Calculated properties

## rhombohedral magnesium gallium sulfide (Mg3Ga2S6) in #146
r2SCAN+rVV10 with the gap of HSE06, with independent particles results
largest principal refractive index in the long-wavelength limit: 2.12
WDD single-effective-oscillator energy Eo: 7.2 eV

## tetragonal sodium indium telluride (NaInTe2) in #140
r2SCAN+rVV10 with the gap of HSE06, with independent particles results
largest principal refractive index in the long-wavelength limit: 3.07
WDD single-effective-oscillator energy Eo: 4.0 eV

## orthorhombic strontium tin oxide (Sr3Sn2O7) in #63, gap: own
r2SCAN, with independent particles results
largest principal refractive index in the long-wavelength limit: 1.95
WDD single-effective-oscillator energy Eo: 8.5 eV

## bismite (Bi2O3)
r2SCAN with the gap of HSE06, with independent particles results
largest principal refractive index in the long-wavelength limit: 2.39
WDD single-effective-oscillator energy Eo: 6.7 eV

## La3SbO3 in C2/m
r2SCAN with the gap of HSE06, with independent particles results
largest principal refractive index in the long-wavelength limit: 3.04
WDD single-effective-oscillator energy Eo: 2.8 eV

## monoclinic SbSe2 in #12
r2SCAN+rVV10 with the gap of HSE06, with independent particles results
largest principal refractive index in the long-wavelength limit: 4.03
WDD single-effective-oscillator energy Eo: 2.7 eV

## rhombohedral bismuth indium oxide (Bi3InO6) in #148
r2SCAN with the gap of HSE06, with independent particles results
largest principal refractive index in the long-wavelength limit: 2.30
WDD single-effective-oscillator energy Eo: 6.5 eV

## cubic Mg2Ge3O8 in #212
r2SCAN with the gap of HSE06, with independent particles results
largest principal refractive index in the long-wavelength limit: 1.76
WDD single-effective-oscillator energy Eo: 11.9 eV

## La4Ga6O15 in Ima2
r2SCAN with the gap of HSE06, with independent particles results
largest principal refractive index in the long-wavelength limit: 1.92
WDD single-effective-oscillator energy Eo: 10.3 eV

## trigonal potassium aluminum titanium oxide (KAlTiO4) in #159, gap: own
r2SCAN, with independent particles results
largest principal refractive index in the long-wavelength limit: 1.73
WDD single-effective-oscillator energy Eo: 8.8 eV

## G-La2Si2O7 in #14
r2SCAN with the gap of HSE06, with independent particles results
largest principal refractive index in the long-wavelength limit: 1.75
WDD single-effective-oscillator energy Eo: 12.1 eV

## trigonal Ca2K2Si2O7 in #162
r2SCAN with the gap of HSE06, with independent particles results
largest principal refractive index in the long-wavelength limit: 1.66
WDD single-effective-oscillator energy Eo: 12.8 eV

## zinc telluride (ZnTe)
r2SCAN+rVV10 with the gap of HSE06, with independent particles results
largest principal refractive index in the long-wavelength limit: 2.73
WDD single-effective-oscillator energy Eo: 5.0 eV

## ZrSiO4 in I41/amd
r2SCAN with the gap of HSE06, with independent particles results
largest principal refractive index in the long-wavelength limit: 1.93
WDD single-effective-oscillator energy Eo: 11.2 eV

## tetragonal Ba4KSb3O in #140
r2SCAN with the gap of HSE06, with independent particles results
largest principal refractive index in the long-wavelength limit: 2.68
WDD single-effective-oscillator energy Eo: 3.9 eV

## monoclinic potassium indium telluride (K2In2Te3) in #12
r2SCAN+rVV10 with the gap of HSE06, with independent particles results
largest principal refractive index in the long-wavelength limit: 2.56
WDD single-effective-oscillator energy Eo: 4.4 eV

## CuSbS2 in Pnma
r2SCAN with the gap of HSE06, with independent particles results
largest principal refractive index in the long-wavelength limit: 3.39
WDD single-effective-oscillator energy Eo: 3.9 eV

## trigonal rubidium scandium indium oxide (Rb2Sc2In2O7) in #162
r2SCAN with the gap of HSE06, with independent particles results
largest principal refractive index in the long-wavelength limit: 1.91
WDD single-effective-oscillator energy Eo: 8.7 eV

## wolframite-type MgWO4 in P2/c, gap: G0W0
r2SCAN with the gap of G0W0 from r2SCAN, with independent particles results
largest principal refractive index in the long-wavelength limit: 2.10
WDD single-effective-oscillator energy Eo: 9.1 eV

## triclinic potassium molybdenum oxide (K2Mo2O7) in #2
r2SCAN with the gap of HSE06, with independent particles results
largest principal refractive index in the long-wavelength limit: 1.96
WDD single-effective-oscillator energy Eo: 8.1 eV

## 2H-GaSb
r2SCAN with the gap of HSE06, with independent particles results
largest principal refractive index in the long-wavelength limit: 3.64
WDD single-effective-oscillator energy Eo: 3.0 eV

## rhombohedral sodium niobium oxide (NaNbO3) in #161
r2SCAN with the gap of HSE06, with independent particles results
largest principal refractive index in the long-wavelength limit: 2.15
WDD single-effective-oscillator energy Eo: 7.6 eV

## monoclinic HgTeO4 in #15, gap: HSE06
r2SCAN with the gap of HSE06, with independent particles results
largest principal refractive index in the long-wavelength limit: 2.08
WDD single-effective-oscillator energy Eo: 8.3 eV

## tetragonal lithium strontium nitride (LiSrN) in #131
r2SCAN+rVV10 with the gap of HSE06, with independent particles results
largest principal refractive index in the long-wavelength limit: 2.45
WDD single-effective-oscillator energy Eo: 4.1 eV